[r2SCAN meta-GGA] CeYO2Se [Cm]: atomic volume = 20 Å³/atom
[r2SCAN meta-GGA] Ti3BBi [Cmcm]: average imaginary part of the interband relative permittivity (800–2500 nm) = 25
[r2SCAN meta-GGA] ScCu6Zn6 [Immm]: density of electronic states at ε_F = 0.43 per eV per atom
[r2SCAN+rVV10] RbCuAsCl6 [C2]: electron mass 23° off the [101] direction = 5.9 mₑ, electron mass 19° off the [10−1] direction = 11 mₑ, electron effective mass along b = 27 mₑ
[r2SCAN meta-GGA] Ca3AlP3 [P21/c]: bandgap (r2SCAN, SOC not included) = 1.82 eV
[r2SCAN meta-GGA] RbNa2AlF6 [P2_1/c]: atomic volume = 14 Å³/atom
[r2SCAN meta-GGA] ScPt3Zn2 [P4/mmm]: atomic volume = 15 Å³/atom
[r2SCAN + spin-orbit coupling] NiNb3S6 [P6322]: orbital moment μ_L of Ni for spins parallel to the c axis = 0.072 μ_B, μ_orb of Ni (spins ∥ [120]) = 0.068 μ_B
[r2SCAN meta-GGA] Ni6AlB3 [Cmc2_1]: theoretical band gap = 0.0 eV
[r2SCAN meta-GGA] In5Ga2Sn4 [P2/m]: real part of the dielectric constant at a wavelength of 633 nm = -45, ε″(633 nm) = 21
[r2SCAN+rVV10] C10H18N8O14U [P-1]: O 2p orbital occupancy per atom = 4.4, centre of gravity of the occupied O 2p states with respect to the top of the valence band = -3.14 eV, N 2p orbital occupancy per atom = 2.5, centre of gravity of the occupied N 2p states with respect to the top of the valence band = -6.66 eV, H 1s orbital occupancy per atom = 0.7, centre of gravity of the occupied H 1s states with respect to the top of the valence band = -5.59 eV
[r2SCAN meta-GGA] Sr3Ni [Pnma]: atomic volume = 38 Å³/atom